Crystal	Space group	Method	Result
BaCaI3 (barium calcium iodide)	Cmc21, orthorhombic	r²SCAN+rVV10	mean atomic volume 40.6 A^3/atom
Cs2MnAt4	I-42m	r²SCAN+rVV10	density 5.64 g/cm^3; formation energy with respect to competing phases 47 meV per atom
LiLa2BiI6 (lithium lanthanum bismuth iodide)	Cm, monoclinic	r²SCAN+D4	mean atomic volume 40.7 A^3/atom
Tl6UO12 (thallium uranium oxide)	R-3, rhombohedral	GGA-PBEsol	mean atomic volume 14.2 A^3/atom